Simulation summary

Calculations on rhombohedral LuGdAs2 (R-3m) with DFT (r2SCAN) yield a magnetisation of 0.84 T and a spin polarisation at Fermi level of 34 %.

With DFT (r2SCAN), we obtain for YMnNi4 (Cmmm) a magnetisation of 0.67 T and a spin polarisation at Fermi level of -41 %.